DFT results

- surface-hydroxylated m-ZrO$_2$(-111) (4.5 OH_br/nm²), C atom (in C12H33HfN4; bonded to 3 H and N; one of 4 alike) of reacted Hf(NEtMe)4 (turned into C12H33HfN4 (with H from the slab, on O and Zr)), surface coverage 0.75 nm⁻²: r2SCAN ΔSCF on r2SCAN+rVV10 geometries (remark: not checked against measurements; other products may be lower) C 1s core-level shift (CLS) vs. C bonded to 3 H and N in gas-phase TEMAH, averaged over 4 such atoms -0.55 eV, initial-state component of the C 1s core-level shift (CLS) with respect to C bonded to 3 H and N in the free Hf(NEtMe)4 molecule, averaged over the 4 such atoms 0.29 eV, screening contribution to the C 1s CLS relative to gas-phase TEMAHf (C bonded to 3 H and N, averaged over 4 such atoms) -0.84 eV
- bare alpha-quartz SiO$_2$ (0001) with a siloxane (Si–O–Si) bridged termination, C atom (in C2H6N; bonded to 3 H and N; one of 2 alike) of the adsorbed product of the step SiMe3(NMe2) → SiMe3* + NMe2*, surface coverage 0.70 nm⁻²: PBEsol ΔSCF on r2SCAN+rVV10 geometries (remark: not checked against measurements; the product may have lower forms) ΔBE(C 1s) vs. C bonded to 3 H and 1 N in Me3SiNMe2(g) -0.11 eV
- H-covered Ru(0001) (θ = 1 ML, fcc sites), C atom (in a molecule with no bond to the surface; bonded to 2 H and 2 C; one of 2 alike) of intact adsorbed trimethyl(pyrrolidino)silane, surface coverage 0.99 nm⁻²: PBEsol ΔSCF on r2SCAN+rVV10 geometries (remark: not checked against measurements) core-level C 1s binding-energy shift (relative to C bonded to 2 H and 2 C in gaseous SiMe3(NC4H8), after adding the adsorbate-free surface's work function) -1.09 eV
- hydroxylated m-HfO$_2$(-111) with terminal and bridging OH coverages of 2.3 and 2.3 nm⁻², C atom (in C5CrO5; bonded to O and Cr; C-O 1.14 Å, C-Cr 1.93 Å; one of 4 alike) of the adsorbed product of the step Cr(CO)6 → Cr(CO)5* + CO, surface coverage 0.76 nm⁻²: r2SCAN ΔSCF on r2SCAN+rVV10 geometries (remark: not checked against measurements; the product may have lower forms; less sure, as electrons probably drifted into a level that the hole pulls down) XPS chemical shift of C 1s vs. C bonded to O and Cr in the free Cr(CO)$_6$ molecule -1.19 eV, C 1s final-state shift referenced to the C bonded to Cr and O in Cr(CO)$_6$(g) -0.98 eV
- Ir(111), with a quarter layer of O in fcc hollows (2×2), C atom (bonded to H, 2 C and Ir; one of 7 alike) of intact adsorbed (1,5-cyclooctadiene)(ethylcyclopentadienyl)iridium, coverage 0.98 per nm²: PBEsol ΔSCF on r2SCAN+rVV10 geometries (remark: not checked against measurements; the hole is probably overscreened in this small cell; a charge-transfer final state, so the main line may lie higher) core-level C 1s binding-energy shift (relative to C bonded to H, 2 C and Ir in gaseous Ir(EtCp)(cod), a mean over 7 such atoms, after adding the adsorbate-free surface's work function) 0.66 eV
- a-Al$_2$O$_3$ (7.2 OH/nm²), C atom (bonded to 2 H, N and C; one of 4 alike) of intact adsorbed SiH2(NEt2)2, surface coverage 0.45 nm⁻²: r2SCAN ΔSCF on r2SCAN+rVV10 geometries (remark: not checked against measurements; one small patch, and a learned potential made the glass; the surface is metastable, as it has a lower form) C 1s core-level shift (CLS) vs. gas-phase BDEAS C bonded to 2 H, N and C -0.11 eV, initial-state part of the C 1s shift (relative to C bonded to 2 H, N and C in gaseous SiH2(NEt2)2) 0.79 eV, final-state (screening) part of the C 1s shift (relative to C bonded to 2 H, N and C in gaseous SiH2(NEt2)2) -0.90 eV
- clean (100) facet of the cubic polymorph of TaN (distorted structure), C atom (bonded to 3 H and Pt; C-Pt 2.03 Å) of intact adsorbed Pt(MeCp)Me3, surface coverage 0.65 nm⁻²: r2SCAN ΔSCF on r2SCAN+rVV10 geometries (remark: not checked against measurements; the thin slab distorts; the surface is metastable, as it has a lower form; partly dissociated, with a bond stretched by over 18%; the slab is probably too thin, so it may be 0.4 eV off) C 1s binding energy plus the adsorbate-free surface's work function, minus the 1s binding energy of C bonded to 3 H and Pt in gas-phase Pt(MeCp)Me3 -1.40 eV, initial-state part of the C 1s shift (relative to C bonded to 3 H and Pt in gaseous Pt(MeCp)Me3, after adding the adsorbate-free surface's work function) 0.60 eV, final-state (screening) part of the C 1s shift (relative to C bonded to 3 H and Pt in gaseous Pt(MeCp)Me3, after adding the adsorbate-free surface's work function) -2.00 eV